DFT results

1. C4H9PO4Se (space group Pc, no. 7): DFT-LDA mh* (harmonic average over directions) 1.502 mₑ
2. C10H6B2F4N4 (space group C2/m, no. 12), at 2 GPa: r2SCAN+rVV10 (remark: doubtful) mh* (harmonic average over directions) 2.428 mₑ